Computed values

| formula | space group | system | theory | average outward movement of the atoms coordinating the defect site [angstrom] | largest atomic shift in the host crystal [angstrom] |
|---|---|---|---|---|---|
| Cu3Ge | P63/mmc | neutral Ge vacancy, 24-atom cell | DFT-r2SCAN | -0.028 | 0.075 |
| trigonal CoPdNiSi$_6$ | #156 | neutral Pd antisite on the Ni site, simulation box of 36 atoms | DFT-r2SCAN | 0.100 | 0.170 |
| monoclinic Ge$_4$Si$_{11}$C | #6 | neutral Si vacancy (site 6 of 11), simulation box of 32 atoms | DFT-r2SCAN | 0.131 | 0.601 |
| tetragonal ZrTi$_5$C$_6$ | #123 | neutral C vacancy (site 3 of 4), simulation box of 48 atoms | DFT-r2SCAN | 0.050 | 0.131 |
| tetragonal Ba$_2$Ti$_2$O$_5$ | #123 | neutral Ba vacancy (8-fold site), simulation box of 36 atoms | DFT-r2SCAN | 0.047 | 0.054 |
| cubic CsRbHgTe | #216 | neutral Rb antisite on the Cs site, simulation box of 32 atoms | DFT-HSE06 | -0.084 | 0.097 |
| trigonal Sr$_2$Ag$_2$PBi | #156 | neutral Sr vacancy (site 2 of 2), simulation box of 24 atoms | DFT-r2SCAN | -0.530 | 1.951 |
| orthorhombic Ba$_2$SrTi$_3$O$_9$ | #35 | neutral O vacancy (site 2 of 4), simulation box of 30 atoms | DFT-r2SCAN | 0.149 | 0.168 |